DFT results

Compound	Space group	Theory	Remark	GdY5–LaY5 mixing energy (Amm2 endmembers as reference) [meV per atom]
GdLaY10	Cm	DFT (r2SCAN)	doubtful: it includes the strain energy of another functional's geometry	-8.359